DFT results

Compound; Symmetry; Theory; Mean distance from the Cl site to its 2 nearest neighbours [Å]
Cu2NCl; #5; DFT-PBEsol; 2.245